{"compound": "Cs₃BiSe₃", "space_group": "P2₁3", "system": "at T = 300 K", "method": "r2SCAN+rVV10", "50% thermal conductivity accumulation frequency [cm-1]": 13, "90% thermal conductivity accumulation frequency [cm-1]": 54}